Computed values

| Crystal | Space group | Case | Theory | Remark | Result | expt. |
|---|---|---|---|---|---|---|
| Pd5AuSn2 | Amm2 | pressure: 4 GPa | optB88-vdW | - | density of electronic states g(E) within roughly 0.2 eV on either side of the Fermi level 0.403 states/eV per atom | - |
| body-centered cubic Ag | - | - | AM05 | doubtful | density of electronic states g(E) within roughly 0.2 eV on either side of the Fermi level 0.271 states/eV per atom | - |
| TaAs2 | I4/mmm | - | PBE+D3(BJ) | - | density of electronic states g(E) within roughly 0.2 eV on either side of the Fermi level 0.436 states/eV per atom | - |
| Pd3AlPb2Br2 | Imm2 | pressure: 3 GPa | LDA | - | density of electronic states g(E) within roughly 0.2 eV on either side of the Fermi level 0.345 states/eV per atom | - |
| Ag2PbSnS4 | C2/m | +1.6% uniaxial strain along [100] | rSCAN | - | density of electronic states g(E) within roughly 0.2 eV on either side of the Fermi level 0.201 states/eV per atom | - |
| Sr2CuO2I2 | I4/mmm | - | LDA | doubtful | density of electronic states g(E) within roughly 0.2 eV on either side of the Fermi level 0.145 states/eV per atom | - |
| Ag3Sb | Pmmn | - | LDA | - | density of electronic states g(E) within roughly 0.2 eV on either side of the Fermi level 0.232 states/eV per atom | - |
| Ag3As | Pmm2 | -2% biaxial strain in the (001) plane | SCAN | - | density of electronic states g(E) within roughly 0.2 eV on either side of the Fermi level 0.288 states/eV per atom; mean carrier speed at the Fermi energy 8.219 10⁵ m/s | - |
| TaNbCN | P3m1 | +1% strain along [1-100], no Poisson relaxation | PBEsol | - | density of electronic states g(E) within roughly 0.2 eV on either side of the Fermi level 0.512 states/eV per atom; mean carrier speed at the Fermi energy 3.708 10⁵ m/s | - |
| CuNi3Sn2Bi | Cm | uniaxial strain ∥ [001]: +2% | LDA | - | density of electronic states g(E) within roughly 0.2 eV on either side of the Fermi level 0.526 states/eV per atom | - |
| Ni2Cu5 | C2/m | biaxially strained by -3% in the (001) plane | PW91 | - | density of electronic states g(E) within roughly 0.2 eV on either side of the Fermi level 0.590 states/eV per atom; strain energy per atom 15.08 meV atom⁻¹; mean in-plane normal stress in the tension-positive convention -7.777 GPa | - |
| RuLiGa2 | Fm-3m | - | PBEsol | - | density of electronic states g(E) within roughly 0.2 eV on either side of the Fermi level 0.405 states/eV per atom; mean carrier speed at the Fermi energy 7.192 10⁵ m/s; arithmetic mean of the Voigt and Reuss shear moduli 47.75 GPa; Hill Young's modulus EH 127.8 GPa; c11 152.9 GPa; c12 121.0 GPa | - |
| Ag2Cd | I4/mmm | - | LDA | - | density of electronic states g(E) within roughly 0.2 eV on either side of the Fermi level 0.269 states/eV per atom | - |
| HfPt2Se6 | P-3m1 | - | LDA | - | density of electronic states g(E) within roughly 0.2 eV on either side of the Fermi level 0.115 states/eV per atom | - |
| Ga2S2Se | P-3m1 | - | RPBE+D3 | - | density of electronic states g(E) within roughly 0.2 eV on either side of the Fermi level 0.415 states/eV per atom | - |
| Ga3SbS4 | I4/mmm | biaxially strained by -1.5% in the (001) plane | r2SCAN | doubtful | density of electronic states g(E) within roughly 0.2 eV on either side of the Fermi level 0.407 states/eV per atom | - |
| AgPd2Ge | Fm-3m | in the LiPd2Ge lattice | PBEsol | - | density of electronic states g(E) within roughly 0.2 eV on either side of the Fermi level 0.385 states/eV per atom; mean carrier speed at the Fermi energy 8.669 10⁵ m/s | - |
| NiPtS2 | P-3m1 | - | PBE | - | density of electronic states g(E) within roughly 0.2 eV on either side of the Fermi level 0.561 states/eV per atom; mean carrier speed at the Fermi energy 3.404 10⁵ m/s | - |
| Mn3Al | Fm-3m | - | WC | not the ground state | density of electronic states g(E) within roughly 0.2 eV on either side of the Fermi level 1.435 states/eV per atom; mean carrier speed at the Fermi energy 1.621 10⁵ m/s; spin polarization near EF 26.68 %; maximum local spin moment 0.802 μ_B | - |
| B1 ErAs | - | - | PBEsol | not the ground state | density of electronic states g(E) within roughly 0.2 eV on either side of the Fermi level 3.790 states/eV per atom; mean carrier speed at the Fermi energy 0.700 10⁵ m/s; spin polarization near EF -90.91 %; maximum local spin moment 2.634 μ_B | - |
| TaS4 | P4/mcc | - | vdW-DF-C09 | - | density of electronic states g(E) within roughly 0.2 eV on either side of the Fermi level 0.217 states/eV per atom | - |
| MnZnO2 | Pmc21 | -3% biaxial strain in the (001) plane | PBE+U | doubtful | density of electronic states g(E) within roughly 0.2 eV on either side of the Fermi level 0.008 states/eV per atom | - |
| Mn2Ge2Se3Te | Pm | -2.4% uniaxial strain along [100] | SCAN | - | density of electronic states g(E) within roughly 0.2 eV on either side of the Fermi level 0.081 states/eV per atom; spin polarization near EF 37.91 %; maximum local spin moment 4.367 μ_B | - |
| FeCo7 | P4/mmm | +3.38% shear, axes [110] and [001] | PBE | - | density of electronic states g(E) within roughly 0.2 eV on either side of the Fermi level 1.077 states/eV per atom; spin polarization near EF -70.62 %; maximum local spin moment 2.557 μ_B; strain energy per atom 4.945 meV atom⁻¹; σ_shear 4.232 GPa | - |
| W2MnFe | P4/mmm | - | PBE | - | density of electronic states g(E) within roughly 0.2 eV on either side of the Fermi level 1.099 states/eV per atom; spin polarization near EF 41.80 %; maximum local spin moment 1.837 μ_B | - |
| WGeSi | Cmmm | biaxially strained by +2.4% in the (001) plane | r2SCAN | - | density of electronic states g(E) within roughly 0.2 eV on either side of the Fermi level 0.185 states/eV per atom | - |
| VWN2 | Imm2 | uniaxial strain ∥ [100]: -1% | PBEsol | - | density of electronic states g(E) within roughly 0.2 eV on either side of the Fermi level 0.487 states/eV per atom; mean carrier speed at the Fermi energy 4.202 10⁵ m/s; strain energy per atom 1.874 meV atom⁻¹; σ_uniaxial (tensile > 0) -6.629 GPa | - |
| Be2HfCo | Fm-3m | - | PBE | - | density of electronic states g(E) within roughly 0.2 eV on either side of the Fermi level 0.445 states/eV per atom; mean carrier speed at the Fermi energy 4.348 10⁵ m/s | - |
| NaBiNb2O6 | P4mm | in the NaBiZr2O6 lattice | PBEsol | - | density of electronic states g(E) within roughly 0.2 eV on either side of the Fermi level 0.544 states/eV per atom | - |
| rocksalt ZrC | - | - | PBEsol | - | density of electronic states g(E) within roughly 0.2 eV on either side of the Fermi level 0.153 states/eV per atom; mean carrier speed at the Fermi energy 5.600 10⁵ m/s; arithmetic mean of the Voigt and Reuss shear moduli 171.0 GPa; Hill Young's modulus EH 413.5 GPa; c11 498.9 GPa; c12 105.7 GPa | shear modulus 173 GPa (face-centred cubic), Young's modulus 390 GPa (293 K), C11 472 GPa (single crystal, 298 K, carbon-deficient, ZrC0.89 to ZrC0.94), C12 98.7 GPa (single crystal, 298 K, carbon-deficient, ZrC0.89 to ZrC0.94) |
| InAl3N3As | P3m1 | in the InGa3N3As lattice | PBEsol | - | density of electronic states g(E) within roughly 0.2 eV on either side of the Fermi level 0.113 states/eV per atom | - |
| AlB2-type NbB2 | P6/mmm | -2.4% biaxial strain in the (0001) plane | optB88-vdW | - | density of electronic states g(E) within roughly 0.2 eV on either side of the Fermi level 0.362 states/eV per atom; mean carrier speed at the Fermi energy 8.108 10⁵ m/s; strain energy per atom 14.75 meV atom⁻¹; mean in-plane normal stress in the tension-positive convention -10.09 GPa | - |